First-principles data

formula & symmetry & system & functional & remark & result \\
\hline
ZrIn$_{2}$ & I4$_{1}$/amd & (0 0 1) slab, 20.3 Å thick & r2SCAN+SOC & - & vacuum work function 3.84 eV \\
1T-PtSe2 & P-3m1 & Lu substituting for Pt, 1 in 9 & HSE06+D3(BJ) & doubtful: it includes the strain energy of another functional's geometry & substitution energy E$_{sub}$ -1.99 eV \\
Pd$_{2}$CuSn$_{4}$ & R-3m & - & WC & - & density of electronic states g(E) within roughly 0.2 eV on either side of the Fermi level 0.377 states/eV per atom \\
LaY$_{5}$Sb$_{6}$ & C2/m & (0 1 0) slab, 13.1 Å thick & r2SCAN+rVV10 & doubtful: it includes the strain energy of another functional's geometry & E$_{surf}$ 1.30 J m⁻² \\
MgAg2GeS4 & I-4 & (100) surface, 5.6 Å film & HISS & - & ionisation energy 6.69 eV \\
Y3Se2 & R-3c & (10-10) surface, 7.9 Å film & HSE06 & - & computed band-gap energy 0.00 eV \\
CsYZnTe3 & Cmcm & Ni substituting for Zn, 1 in 6 & r2SCAN+rVV10 & - & computed largest spacing between adjacent energy levels near the Fermi level 1.073 eV; computed energy gap between occupied and unoccupied states 0.415 eV \\
CoNi$_{3}$Cu$_{4}$ & P4mm & - & rVV10 & - & density of electronic states g(E) within roughly 0.4 eV on either side of the Fermi level 0.885 states/eV per atom; electron spin polarization in an energy window around E$_{F}$ -51.78 %; highest spin magnetic moment among all atomic sites 1.589 μ_B \\
Ca$_{2}$Ag$_{7}$AuP$_{4}$ & Pm & - & r2SCAN & doubtful: the cell and its end members may not have kept one structure & mixing enthalpy with respect to P42/mnm CaAg$_{4}$P$_{2}$ and P42/mnm CaAu$_{4}$P$_{2}$ -4.234 meV per atom \\
ZrV$_{2}$Te$_{6}$ & C2/m & - & r2SCAN+D3(BJ) & - & lattice constant a 14.69 Å; unit-cell edge length b 3.744 Å; c-axis length 9.335 Å; mass density 6.477 g/cm^3; average nearest-neighbor distance 2.742 Å; lattice angle β of the conventional cell 106.8 deg \\
RbLiCd$_{3}$O$_{4}$ & Cm & neutral Li antisite on the Cd site (site 3 of 3), 27-atom host supercell, chemical potentials taken from the elemental phases & PBEsol+D3 & doubtful: it includes the strain energy of another functional's geometry & formation energy E$_{f}$ 0.04 eV \\
HfSnS$_{2}$ & R-3m & (10-10) slab, 10.0 Å thick & PBEsol & doubtful & density of electronic states g(E) within roughly 0.2 eV on either side of the Fermi level 0.373 states/eV per atom \\
ScRu2CoGa4 & R-3m & - & r2SCAN & - & ΔH$_{f}$ -0.38 eV/atom \\
MgSnF$_{6}$ & R-3 & (11-20) slab, 13.3 Å thick & PET-MAD-S 1.6+D3(BJ) (machine-learned potential) & - & E$_{surf}$ 0.99 J m⁻² \\
PdAu$_{2}$Ag$_{5}$ & Pbam & neutral Au vacancy, 32-atom host supercell, chemical potentials taken from the elemental phases & HSE06 & doubtful: it includes the strain energy of another functional's geometry & formation energy E$_{f}$ 1.02 eV \\
EuGa2Al2 & I4/mmm & (100) surface, 6.3 Å film & PBEsol & - & average nearest-neighbor distance 2.691 Å; slab thickness d between the centres of the outermost atoms 4.511 Å; shortest interatomic distance 2.503 Å \\
MgBeGe2P4 & C2 & - & WC & doubtful: it includes the strain energy of another functional's geometry & mixing enthalpy with respect to I-42d MgGeP$_{2}$ and I-42d BeGeP$_{2}$ 45.92 meV per atom \\
Pt2NiCu3 & I41/amd & (001) surface, 11.0 Å film & r2SCAN+rVV10 & - & vacuum work function 5.35 eV \\
Sr$_{3}$NiPbO$_{6}$ & R-3c & - & HSE06 & - & lattice constant a 9.703 Å; c-axis length 11.32 Å \\
Rb$_{3}$CrO$_{8}$ & I-42m & substitutional Mo on the Cr site, 1 in every 4 substituted & PBEsol & - & substitution energy E$_{sub}$ -0.05 eV \\
Cr$_{3}$W$_{2}$ & C2/m & - & rMS-RPBEl & - & density of electronic states g(E) within roughly 0.4 eV on either side of the Fermi level 0.677 states/eV per atom \\
Ti$_{4}$AgZn & P4/mmm & - & r2SCAN & - & lattice constant a 2.985 Å; c-axis length 11.16 Å; mass density 6.089 g/cm^3; average nearest-neighbor distance 2.787 Å; shortest interatomic distance 2.738 Å \\
PuOF & P4/nmm & - & MS-B86bl & - & highest spin magnetic moment among all atomic sites 5.015 μ_B \\
trirutile NiTa$_{2}$O$_{6}$ & - & substitutional Ru on the Ni site, 1 in every 4 substituted & r2SCAN0 & doubtful & computed largest spacing between adjacent energy levels near the Fermi level 3.184 eV \\